Formula, Space group, System, Functional, Result
WNaKO2F4, P4/nmm, -, r2SCAN meta-GGA, calculated largest gap near E_F 2.714 eV; calculated gap between the highest occupied and lowest unoccupied levels 2.714 eV
In4Se3S, Pm, "two-dimensional crystal, 1 layer thick", HSE06+D3, average nearest-neighbor distance 2.595 Å; out-of-plane distance between the outermost atoms 5.349 Å; unit-cell edge length a 3.984 Å; cell length b 6.898 Å